Calculated properties

compound	symmetry	functional	result	experiment
CoNi	C2/m	r²SCAN	EFG tensor eigenvalue V_zz for Co -2.01 ×10²¹ V/m²; asymmetry parameter η of the Co EFG tensor 0.37; modulus of the cobalt nuclear quadrupole coupling e²Qq/h 20.4 MHz; highest zero-field quadrupole resonance frequency of the Co nuclei 4.31 MHz; EFG tensor eigenvalue V_zz for Ni 0.62 ×10²¹ V/m²; asymmetry parameter η of the Ni EFG tensor 0.86	-
BaTa2O6	P4/mmm	r²SCAN	ΔE_hull 56 meV per atom; cohesive energy 7.12 eV/atom; ρ_calc 7.77 g/cc; E_form (SOC) -3.223 eV/atom	BaTa2O6 (hexagonal, P6/mmm): density 7.65 g/cm³ (experimental density)
Ba3Cu2O6	I4/mmm	HSE06	maximum absolute local magnetic moment on Cu (atomic-sphere integration) 0.86 μB; maximum absolute local magnetic moment on O (atomic-sphere integration) 0.39 μB	-
Pt3AgB	R-3m	r²SCAN	real relative permittivity (n² − k²) at 633 nm -7.0; imaginary part of the relative permittivity at 633 nm 15	-
CeRuIn5	P4/mmm	r²SCAN	DOS at E_F 0.48 per eV per atom	-
CaPd4Sn12	Im-3	r²SCAN	Pd 4d PDOS per atom integrated over occupied states 9.3; occupied Pd 4d band center relative to the Fermi level -3.66 eV; Sn 5s PDOS per atom integrated over occupied states 1.5; occupied Sn 5s band center relative to the Fermi level -6.99 eV; Sn 5p PDOS per atom integrated over occupied states 2.5; occupied Sn 5p band center relative to the Fermi level -2.75 eV	-
In2Sn7	P-31m	r²SCAN	ρ_calc 7.20 g/cc	-
Rb3Sc2TiSe6	C2/m	r2SCAN+rVV10	modulus of the titanium nuclear quadrupole coupling e²Qq/h 42.0 MHz; highest zero-field quadrupole resonance frequency of the Ti nuclei 8.83 MHz	-
Sr2PtAg2	Cmcm	r²SCAN	Pt 5d PDOS per atom integrated over occupied states 9.5; occupied Pt 5d band center relative to the Fermi level -2.60 eV; Ag 4d PDOS per atom integrated over occupied states 9.9; occupied Ag 4d band center relative to the Fermi level -4.87 eV	-
Ti3TaS8	R-3m	r2SCAN+rVV10	reflectance at 450 nm 24 %; reflectance at 550 nm 43 %; reflectance at 633 nm 45 %; reflectance at 650 nm 44 %	-
Sr2MnSb2	Pnma	r2SCAN+rVV10	first-neighbor distance r(Mn–Sb) 2.71 Å; first-neighbor distance r(Sr–Sb) 3.15 Å	-
YAgTeS	P2_1	r2SCAN+rVV10	electron effective mass m* 0.66 m_0	-
LaNi2Zn5	Immm	r²SCAN	interband contribution to ε_2 at 0.5 eV 100; interband contribution to ε_2 at 0.75 eV 69; interband contribution to ε_2 at 1 eV 57; interband contribution to ε_2 at 1.25 eV 33; interband contribution to ε_2 at 1.5 eV 23; interband contribution to ε_2 at 2 eV 13	-
CrAlP	I4mm	r²SCAN	in-plane electron effective mass m*_ab 0.63 m_0; electron m* (∥ c) 0.61 m_0	-
Cs4NaPu3Br12	Im-3m	r2SCAN+rVV10	first-neighbor distance r(Na–Br) 2.89 Å; first-neighbor distance r(Pu–Br) 2.89 Å; first-neighbor distance r(Cs–Br) 4.09 Å	-
Ba3Bi2RuO9	P-1	r²SCAN	computed direct-gap volume deformation potential a_V 1.35 eV; relative change in magnetic moment per unit volumetric strain, (dM/M)/(dV/V) 0.03; bulk modulus B 120 GPa	-
VFe4Ge	C2/m	r²SCAN	plasma frequency ω_p 3.66 eV; Fermi velocity v_F (rms) 3.21 ×10⁵ m/s; bulk resistivity × electron mean free path 13.5 ×10⁻¹⁶ Ω m²; ω_p,min 2.99 eV; Drude plasma energy (maximum over directions) 4.26 eV; product of bulk resistivity and mean free path (ρ_0λ) along the optimal axis 10.5 ×10⁻¹⁶ Ω m²	-
RbTl2Cu2F7	I4/mmm	r2SCAN+U	largest on-site spin moment (sphere-integrated) 0.79 μB	-
Y6GeAs5	C2/m	r²SCAN	occupied As 4s band center relative to the Fermi level -10.04 eV; As 4p PDOS per atom integrated over occupied states 3.9; occupied As 4p band center relative to the Fermi level -1.95 eV	-
Mg2TiRh4Sn	P4/mmm	r²SCAN	volume per atom 15.0 A^3/atom	-
C13H11N3O2Os	P-1	r2SCAN+rVV10 shifted to the HSE06 gap	threshold energy for direct absorption of 1 per micrometer 3.11 eV; computed onset energy in excess of the band gap E_g 0.07 eV; threshold energy for direct absorption of 10 per micrometer 3.13 eV; direct contribution to the absorption coefficient at 589 nm 0.00 per μm; ideal solar cell efficiency η (thickness L = 0.5 μm, direct absorption) 3.3 %	-
ScIrAl	Pnma	r²SCAN	bulk modulus 146 GPa	-
TaMo6	C2/m	r²SCAN	EFG tensor eigenvalue V_zz for Ta 0.98 ×10²¹ V/m²; asymmetry parameter η of the Ta EFG tensor 0.49; modulus of the tantalum nuclear quadrupole coupling e²Qq/h 75.2 MHz; highest zero-field quadrupole resonance frequency of the Ta nuclei 15.7 MHz	-
MgZr2Ni2	P4/mbm	r²SCAN	reflectance at 450 nm 55 %; reflectance at 550 nm 51 %; reflectance at 633 nm 57 %; reflectance at 650 nm 57 %	-
La2Rh2O7	Fd-3m	r²SCAN	ΔH_f -2.22 eV/atom	-
Ni4AlSi2	P2_1/m	r²SCAN	reflectance at 450 nm 41 %; reflectance at 550 nm 47 %; reflectance at 633 nm 51 %; reflectance at 650 nm 53 %	-
Fe6Ti4O15	P-1	r2SCAN+U	m* of holes at 9° from the a-axis 8.8 m_0; effective hole mass at 17 degrees from the direction perpendicular to the a–c plane 19 m_0	-
Ba2TiSeS3	Immm	r2SCAN+rVV10	plasma frequency ω_p 0.46 eV; Fermi velocity v_F (rms) 2.50 ×10⁵ m/s; bulk resistivity × electron mean free path 670 ×10⁻¹⁶ Ω m²; ω_p,min 0.01 eV; Drude plasma energy (maximum over directions) 0.59 eV; product of bulk resistivity and mean free path (ρ_0λ) along the optimal axis 428 ×10⁻¹⁶ Ω m²	-
Ge2SbS3	P21/m	r2SCAN+rVV10	bulk modulus 27 GPa	-
Y2PtCu3	Pmm2	r²SCAN	wavelength at the reflectance minimum 550 nm; reflectance at the dip 46 %	-
Y3Sc2Sn3	P6_3/mcm	r²SCAN	Y 4d PDOS per atom integrated over occupied states 2.0; occupied Y 4d band center relative to the Fermi level -1.53 eV; Sc 3d PDOS per atom integrated over occupied states 1.8; occupied Sc 3d band center relative to the Fermi level -1.56 eV; Sn 5s PDOS per atom integrated over occupied states 1.4; occupied Sn 5s band center relative to the Fermi level -7.56 eV	-
Ca2PdAuP2	P-6m2	r²SCAN	first-neighbor distance r(Au–P) 2.40 Å; first-neighbor distance r(Pd–P) 2.40 Å; first-neighbor distance r(Ca–P) 3.10 Å	-